{"formula": "rubidium rhodium cobalt sulfide (Rb2RhCo2S4)", "sg": "Fmmm, no. 69", "case": "(110) face, t_film = 4.9 Å", "xc": "DFT-r2SCAN", "largest spin moment on one atom [μB]": 1.923}
{"formula": "Mo-Ru-Ni compound MoRu2Ni2", "sg": "I4mm, no. 107", "case": "(110) face, t_film = 7.4 Å", "xc": "HISS", "density of states within about 0.2 eV of the Fermi level [states/eV per atom]": 0.747}